Compound  Space group  Case  Theory  Remark  Result
MgO  Fm-3m  recoiling Mg atom, bonded to 6 O, 184-atom cell at 0 K, kicked about 3° off [111], 52° from pointing at a bonded neighbour, on a line that passes 0.2 Å from the O atom 3.6 Å ahead, one trajectory after a recoil of 67.5 eV  r²SCAN  not checked against measurements  stored defect energy after relaxation 10.05 eV
SiC  F-43m  recoiling C atom, bonded to 4 Si, 184-atom cell at 0 K, kicked about 3° off [100], 52° from pointing at a bonded neighbour, on a line that passes 0.2 Å from the C atom 4.3 Å ahead  r2SCAN molecular dynamics  not checked against measurements  stored energy of the relaxed damage for a recoil energy of 18.8 eV 11.54 eV; stored energy of the relaxed damage for a recoil energy of 20.6 eV 11.70 eV
silica  -  knocked-on oxygen atom, α-quartz structure, PKA coordinated by 2 Si, 180-atom supercell, T = 0 K, recoil direction ~3° from [112̄0] and 22° from the direction to a bonded neighbor, impact parameter 0.3 Å to the O atom 4.9 Å ahead  r2SCAN molecular dynamics  not checked against measurements  stored energy of the relaxed damage for a recoil energy of 39.1 eV 5.89 eV; stored energy of the relaxed damage for a recoil energy of 42.8 eV 7.74 eV
gallium arsenide  F4̄3m  knocked-on arsenic atom, PKA bonded to 4 Ga, 144-atom supercell, T = 0 K, recoil about 3° off [111] and 68° from the direction to a bonded neighbor, impact parameter 2.1 Å with the Ga atom 4.2 Å ahead, single trajectory at a PKA energy of 11.9 eV  RPBE on r2SCAN geometries  not checked against measurements  stored defect energy after relaxation 5.77 eV
silicon nitride  -  knocked-on nitrogen atom, one simulation in a 182-atom β-Si₃N₄ cell at 0 K, 20.6 eV transferred to an atom outside the threefold axes with 3 bonds to Si, momentum tilted approx. 3° from [101̄0] and 74° from the direction of a bonded neighbour, N atom at forward distance 4.2 Å and lateral offset 0.2 Å  r²SCAN  not checked against measurements  stored defect energy after relaxation 10.32 eV
SiGe  F4̄3m  knocked-on silicon atom, 11.9 eV PKA bonded to 4 Ge, 144-atom supercell, 0 K, recoil along [-1 1 0.2], 43° from the direction to a bonded neighbor, impact parameter 0.5 Å relative to the Si atom 3.9 Å ahead, single trajectory  HSE06 on r2SCAN geometries  not checked against measurements  stored defect energy after relaxation 7.22 eV
germanium  Fd3̄m  knocked-on germanium atom, 144-atom simulation box at 0 K, one trajectory at recoil energy 27.1 eV, 4 bonded Ge neighbours, knock-on along [0.69 1 -0.38] at 54° to the direction towards one of them, Ge atom 4.5 Å forward along the recoil axis and 1.3 Å off it  PBEsol on r2SCAN geometries  not checked against measurements; may depend on the cell's size, as an interstitial ended nearer an image of its vacancy  stored defect energy after relaxation 4.66 eV
AlN  P63mc  recoiling N atom, wurtzite structure, bonded to 4 Al, 192-atom cell at 0 K, kicked along [0.19 0.81 -1 0.17], 14° from pointing at a bonded neighbour, on a line that passes 0.4 Å from the Al atom 1.8 Å ahead, one trajectory after a recoil of 61.6 eV  HSE06 on r2SCAN geometries  not checked against measurements  stored defect energy after relaxation 9.34 eV
hafnium oxide  -  knocked-on oxygen atom, monoclinic baddeleyite structure, axes a < b < c, β = 99°, bonded to 3 Hf, 192-atom cell at 0 K, kicked about 3° off the line of one of its bonds, away from that neighbour, 33° from pointing at a bonded neighbour, 112° from the c axis, on a line that passes 1.0 Å from the O atom 2.3 Å ahead, one trajectory after a recoil of 29.7 eV  RPBE on r2SCAN geometries  not checked against measurements  stored defect energy after relaxation 4.73 eV
carbon  Fd3̄m  knocked-on carbon atom, 184-atom simulation box at 0 K, one trajectory at recoil energy 39.1 eV, 4 bonded C neighbours, knock-on along [-1 -0.52 -0.09] at 43° to the direction towards one of them, C atom 2.4 Å forward along the recoil axis and 0.8 Å off it  r²SCAN  not checked against measurements  stored defect energy after relaxation 11.84 eV